Computed values

HSE06 hybrid DFT gives Ag2PbZnS4 in I-4 a computed minimum direct band gap of 0.65 eV.